| formula | system | functional | remark | result |
|---|---|---|---|---|
| amorphous Si28B6P4O75 (BPSG, 3 B : 2 P : 14 Si) | reaction B-O + CH3OH → B-OCH3 + H-O of one molecule with one B-O bond, at one 1.37 Å bond picked for a low transition state, with the attacked B bonded to 3 O, and the leaving O to 1 B and 1 Si at an angle of 125° to the bond | r2SCAN+rVV10 | this method missed its lab check on reaction energies; the glass is a bond-switching model | reaction energy relative to the gas-phase molecule and the pristine glass (negative = exothermic) -0.25 eV |
| H-passivated Ge(001)-(2×1) | reaction H* + H* → H2(g) (recombinative desorption) at neighbouring atoms of two dimers in one row (Ge-H and Si-H), 2.56 nm² cell | r2SCAN+rVV10 | not checked against measurements | energy change of reaction, final state = separated products 1.98 eV; energy of reaction to the adsorbed products (desorption not included) 1.93 eV; desorption energy of the volatile product 0.05 eV |
| amorphous TiSi2O6 | reaction Si-O + H2O → Si-OH + H-O of one molecule with one Si-O bond, at one 1.64 Å bond picked for a low product, with the attacked Si bonded to 4 O, and the leaving O to 1 Si and 1 Ti at an angle of 140° to the bond | r2SCAN+rVV10 | this method missed its lab check on reaction energies; a learned potential made the glass; the search is unsure in glasses with a metal | reaction energy relative to the gas-phase molecule and the pristine glass (negative = exothermic) -1.13 eV |
| SiHCl3* → SiHCl2* + Cl* on Co/Si-terminated CoSi(100) with 0.6 iPr-dad per nm² | 1.56 nm² cell, iPr-dad: 1,4-diisopropyl-1,4-diazabutadiene | optB88-vdW//rev-vdW-DF2 | not checked against measurements | surface reaction energy ΔE, each adsorbate in its own cell -0.24 eV |
| breakdown of CH2C(O)CHC(CH)O already adsorbed on platinum (111) into CH2C(O)CHCO* and CH* | - | optB88-vdW//rev-vdW-DF2 | not checked against measurements | surface reaction energy ΔE, each adsorbate in its own cell -0.67 eV |
| non-crystalline LaAlO3 | reaction Al-O + H2 → Al-H + H-O of one molecule with one Al-O bond, at one 1.81 Å bond picked as typical, with the attacked Al bonded to 5 O, and the leaving O to 2 Al and 1 La at angles of 114° and 125° to the bond | rev-vdW-DF2 on r2SCAN+rVV10 geometries | the same calculation in r2SCAN+rVV10 missed its lab check on reaction energies; a learned potential made the glass; other bonds change too; the search is unsure in glasses with a metal; the attacked bond doesn't fully break | reaction energy relative to the gas-phase molecule and the pristine glass (negative = exothermic) 1.68 eV |
| Si(111) with one Cl on each top Si atom | etch step Br2(g) → 2 Br (near the surface, with no covalent bond to it), with none of the surface's bonds parted (the first reaction of Br2 near the Si-Si back bond of (*Si)3SiCl), 1.15 nm² cell | RPBE//r2SCAN+rVV10 | not checked against measurements; the path was followed in a higher electronic state | energy of the product relative to the separated reactants 2.22 eV |
| loss of CH3CH(CH2)CH3 from adsorbed Al(CH3CH(CH2)CH3)I, giving AlI* + CH3CH(CH2)CH3* on Al-terminated D023-ZrAl3(110) | - | RPBE//rev-vdW-DF2 | this method puts whole depositions too far uphill | surface reaction energy ΔE, each adsorbate in its own cell 0.31 eV |
| the reaction SiH3SiH2* → SiH3* + SiH2* on Ni/Si-terminated NiSi(010) (axes b < a < c) | - | optB88-vdW//rev-vdW-DF2 | not checked against measurements; a pose with a barely broken bond is lower | surface reaction energy ΔE, each adsorbate in its own cell -0.46 eV |
| reaction NiCp2* + H* → Ni(Cp)* + CpH* on Al-terminated Ni2Al3(10-11) | - | r2SCAN+rVV10//rev-vdW-DF2 | this method puts whole depositions too far uphill | surface reaction energy ΔE, each adsorbate in its own cell -3.24 eV |
| Al(CH3)2–H bond-breaking step AlH(CH3)2* → Al(CH3)2* + H* on Al-terminated Al3Ta(110) with 3.6 N(CH3)2 nm⁻² preadsorbed | 1.4 nm² cell | r2SCAN+rVV10//rev-vdW-DF2 | this method puts whole depositions too far uphill; the layer rearranges into a higher form than its reference, and a lower one may exist | surface reaction energy ΔE, each adsorbate in its own cell -0.25 eV |
| cleavage reaction H2O2(a) → 2 OH(a) on the PF3-covered Ir(111) facet (2.9 PF3 per square nanometre) | 1.03 nm² cell | r2SCAN+rVV10//rev-vdW-DF2 | not checked against measurements | surface reaction energy ΔE, each adsorbate in its own cell -2.63 eV |
| SiOCN (amorphous, 11 at% H, model formula Si40O40N18C10H14) | reaction Si-C + H2S → Si-SH + H-C of one molecule with one Si-C bond, at one 1.88 Å bond picked as typical, with the attacked Si bonded to 2 O, 1 N and 1 C, and the leaving C to 2 H and 2 Si at angles of 106°, 106° and 129° to the bond | PBE0-D3(BJ) on r2SCAN+rVV10 geometries | the same calculation in r2SCAN+rVV10 missed its lab check on reaction energies; the glass is a bond-switching model | reaction energy relative to the gas-phase molecule and the pristine glass (negative = exothermic) 1.05 eV |
| hydroxylated anatase TiO2(001), OH_t density = 4.7 nm⁻² (t = terminal) | reaction O-H* + O-Ti(C5Me5)(OMe)2* → (O)2Ti(C5Me5)(OMe)* + MeOH (later ligand exchange; following O-H* + Ti(C5Me5)(OMe)3 → O-Ti(C5Me5)(OMe)2* + MeOH; the grafted Ti is bonded to one O of the surface), 1.28 nm² cell | RPBE//r2SCAN+rVV10 | not checked against measurements | energy change of reaction, final state = separated products 0.06 eV; overall reaction energy to separated products, best site found -0.06 eV; energy of reaction to the adsorbed products (desorption not included) 0.45 eV; desorption energy of the volatile product -0.39 eV |
| monoclinic HfO2(001) hydroxylated to 7.6 bridging OH/nm² | reaction O-H* + Zr(NMe2)4 → O-Zr(NMe2)3* + HNMe2 (first ligand exchange), 1.06 nm² cell | rev-vdW-DF2//r2SCAN+rVV10 | not checked against measurements | final-state energy with the by-product desorbed, referenced to the isolated reactants -2.02 eV; final-state energy with the by-product desorbed, referenced to the isolated reactants (best site found) -2.47 eV; reaction energy ΔE_r before product desorption, referenced to the separated reactants -2.49 eV; energy of desorption of the volatile reaction product 0.47 eV |
| elementary step acac* → CH3C(O)CHC(CH2)O* + H* on the (100) surface of rhodium | acac: acetylacetonate | rev-vdW-DF2 | not checked against measurements | surface reaction energy ΔE, each adsorbate in its own cell -0.43 eV |